[rev-vdW-DF2//r²SCAN+rVV10] amorphous SiO2 with 4.1 OH groups per square nanometer, reaction O-H* + (O)2Zr(NMe2)2* → (O)3Zr(NMe2)* + HNMe2 (later ligand exchange; following O-H* + Zr(NMe2)4 → O-Zr(NMe2)3* + HNMe2 and then O-H* + O-Zr(NMe2)3* → (O)2Zr(NMe2)2* + HNMe2; the grafted Zr is bonded to two O of the surface), 1.45 nm² simulation cell (remark: not checked against measurements; one patch of a glass that a learned potential made): reaction energy including product desorption, at the best site found = 0.10 eV
[rev-vdW-DF2] the reaction AlH(CH3)* → Al(CH3)* + H* on Al-terminated RuAl(100) (remark: this method puts whole depositions too far uphill): reaction energy at infinite separation of the adsorbed species = 0.69 eV
[RPBE//rev-vdW-DF2] PH* + * → H* + P* on Si-terminated CoSi2(111), with * a surface site (remark: not checked against measurements): reaction energy at infinite separation of the adsorbed species = -0.09 eV
[optB88-vdW//rev-vdW-DF2] the reaction Mo(N(CH3)2)* → Mo* + N(CH3)2* on Mo(321) (remark: this method puts whole depositions too far uphill): reaction energy at infinite separation of the adsorbed species = -0.38 eV
[r²SCAN+rVV10//rev-vdW-DF2] SiH4_ad + I_ad → SiH3_ad + HI_ad on TiSi(210) (Si-terminated, b < c < a) (remark: not checked against measurements): reaction energy at infinite separation of the adsorbed species = 1.10 eV
[r²SCAN+rVV10] otherwise clean Si(001)-2×1 in which one P atom sits in the nearest like top site that has no bond to the site, reaction SiH2Cl* → SiH2* + Cl* (decomposition of an adsorbed fragment; the group's Cl moves to a surface Si atom that is three or more bonds from its site, and its Si atom bonds to a surface Si atom that is two bonds from its site) at the two atoms of one dimer (Si-SiH2Cl and Si-Cl), 2.36 nm² simulation cell (remark: not checked against measurements): ΔE_r to the product at the lowest-energy site found = -0.95 eV
[optB88-vdW//rev-vdW-DF2] dissociation of adsorbed Al(N(CH3)2)3 into adsorbed Al(N(CH3)2)2 and N(CH3)2 on Al/Ir-terminated IrAl(110) (remark: this method puts whole depositions too far uphill): reaction energy at infinite separation of the adsorbed species = -0.03 eV
[rev-vdW-DF2] conversion of one adsorbed N2H4 to 2 adsorbed NH2 species on the iridium (111) surface precovered by NH at an areal density of 7.8 per nm², periodic surface cell of 1.03 square nanometres (remark: not checked against measurements; the layer rearranges into a higher form than its reference, and a lower one may exist): reaction energy at infinite separation of the adsorbed species = -0.76 eV